{"compound": "CO2 adsorbed on the α-cristobalite SiO2 (101) surface with 2.4 OSiMe3 nm⁻² and 2.4 OH nm⁻²", "system": "coverage 0.61 per nm², reacted: C2H3O2 (with CH3 from the surface, on Si)", "method": "r²SCAN+rVV10", "remark": "not checked against measurements; one of several forms of this termination; other products may be lower", "ΔE_ads, reactive, from the gas phase (exothermic < 0) [eV]": -1.12}
{"compound": "AlMeCl2 adsorbed on Si(100)-(2×1), with one Cl on each dimer atom", "system": "coverage 0.85 per nm², reacted: split into AlCl3 (with Cl from the surface, unbound) and CH3 (on Si), 1 Al-C bond opened", "method": "rev-vdW-DF2//r²SCAN+rVV10", "remark": "not checked against measurements; counts from the monomer, though the vapour can be largely dimers; other products may be lower", "ΔE_ads, reactive, from the gas phase (exothermic < 0) [eV]": -0.91}